With DFT-r2SCAN, we obtain for CaMg2Cd3 in P4/mmm a density of electronic states g(E) within roughly 0.2 eV on either side of the Fermi level of 0.336 states/eV per atom.
With DFT-PBEsol, we obtain for VTiWSi6 in P2 a density of electronic states g(E) within roughly 0.2 eV on either side of the Fermi level of 0.414 states/eV per atom, a G_Hill of 154.7 GPa, a Hill-averaged Young's modulus of 365.2 GPa, a Poisson's ratio (Hill) of 0.181, a polycrystalline longitudinal sound velocity of 7.925 km s⁻¹ and a polycrystalline transverse sound velocity of 4.947 km s⁻¹.
With DFT-r2SCAN, we obtain for AlHf4N4 in I4/m (at 4 GPa) a density of electronic states g(E) within roughly 0.2 eV on either side of the Fermi level of 0.401 states/eV per atom.
With DFT-r2SCAN, we obtain for InGa4PBi4 in R3m (on the lattice of InGa4PSb4) a density of electronic states g(E) within roughly 0.2 eV on either side of the Fermi level of 0.093 states/eV per atom.
Calculations on Y2Zn2Te in P-6m2 with LDA (VWN) yield a density of electronic states g(E) within roughly 0.2 eV on either side of the Fermi level of 0.666 states/eV per atom.
With r2SCAN+SOC, we obtain for BaCaSiBi in Pmmm a density of electronic states g(E) within roughly 0.2 eV on either side of the Fermi level of 0.494 states/eV per atom and an average electron speed at the Fermi level of 6.988 10⁵ m/s.
With vdW-DF3-opt1, we obtain for MgYAlSn2 in P3m1 (on the lattice of MgYAlGe2) a density of electronic states g(E) within roughly 0.2 eV on either side of the Fermi level of 0.189 states/eV per atom.
Calculations on ZrAuCuAl in F-43m (on the lattice of ZrNiCuAl) with DFT (LDA) yield a density of electronic states g(E) within roughly 0.2 eV on either side of the Fermi level of 0.330 states/eV per atom.
With DFT (LDA), we obtain for W2CoPt in Pmm2 a density of electronic states g(E) within roughly 0.2 eV on either side of the Fermi level of 0.589 states/eV per atom and an average electron speed at the Fermi level of 4.470 10⁵ m/s.
Calculations on CdSbAs in P3m1 with DFT-r2SCAN yield a density of electronic states g(E) within roughly 0.2 eV on either side of the Fermi level of 0.366 states/eV per atom and an average electron speed at the Fermi level of 8.201 10⁵ m/s.
With DFT-PBEsol, we obtain for Zr7In in Fm-3m a density of electronic states g(E) within roughly 0.2 eV on either side of the Fermi level of 1.338 states/eV per atom, a G_Hill of 37.69 GPa, a Hill-averaged Young's modulus of 100.4 GPa, a c11 of 125.7 GPa, a c12 of 86.54 GPa and a c44 of 58.36 GPa.
With LAK, we obtain for CrNi2 in Immm (on the lattice of MoNi2) a density of electronic states g(E) within roughly 0.2 eV on either side of the Fermi level of 0.984 states/eV per atom and an average electron speed at the Fermi level of 2.721 10⁵ m/s.
With r2SCAN+SOC, we obtain for W2GeC in P63/mmc a density of electronic states g(E) within roughly 0.2 eV on either side of the Fermi level of 0.458 states/eV per atom.
With WC, we obtain for La2AgCu3 in Pmm2 a density of electronic states g(E) within roughly 0.2 eV on either side of the Fermi level of 0.644 states/eV per atom.
Calculations on TiZr2Al in I4/mmm (on the lattice of ScZr2Al) with DFT-PBEsol yield a density of electronic states g(E) within roughly 0.2 eV on either side of the Fermi level of 1.040 states/eV per atom, an average electron speed at the Fermi level of 2.730 10⁵ m/s, an intraband plasma frequency ω_p (isotropic average) of 3.682 eV, an intraband plasma energy for polarisation parallel to the basal plane of 4.119 eV, a Drude plasma frequency for light polarized along c of 2.595 eV and an orientation-averaged ρλ product of 12.69 10⁻¹⁶ Ω m².
Calculations on In5N2PAs2 in R3m (+2.4% biaxial strain in the (0001) plane, other dimensions held) with DFT-PBEsol yield a density of electronic states g(E) within roughly 0.2 eV on either side of the Fermi level of 0.092 states/eV per atom, an energy relative to the unstrained structure of 12.18 meV atom⁻¹ and an average in-plane normal stress (+ tensile, − compressive) of 3.456 GPa.